Computed values

compound	system	functional	remark	result
OH-covered m-HfO2(-111) (terminal hydroxyls: 2.3 nm⁻², bridging hydroxyls: 2.3 nm⁻²)	bis(ethylcyclopentadienyl)ruthenium adsorbed on a full inhibitor layer of aniline (bound by aniline + OH* → C6H6N* + H2O; 4.6 per nm²), 1.31 nm² surface unit cell	HSE06-D3(BJ)//r2SCAN+rVV10	not checked against measurements	molecular adsorption energy (negative if bound) -0.66 eV
amorphous SiO2 surface with an OH density of 4.1 nm⁻²	reaction O-H* + Ta(NtBu)(NMe2)3 → O-Ta(NtBu)(NMe2)2* + HNMe2 (Ta(NtBu)(NMe2)3 = (tert-butylimido)tris(dimethylamido)tantalum) at a full inhibitor layer of (dimethylamino)trimethylsilane (bound by SiMe3(NMe2) + H* → SiC3H9* + C2H7N; 2.8 per nm²), 1.45 nm² slab cell, gas phase at 10 Pa	transition-state theory on rev-vdW-DF2//r2SCAN+rVV10	not checked against measurements; from a constrained structure, not a true saddle; one patch of a glass that a learned potential made; the slab has a lower form; with estimated vibrations	base-10 logarithm of the per-site net rate in s⁻¹ at 150 °C, assuming no competing reactions -24.7; base-10 logarithm of the per-site net rate in s⁻¹ at 250 °C, assuming no competing reactions -20.8; base-10 logarithm of the per-site net rate in s⁻¹ at 350 °C, assuming no competing reactions -18.1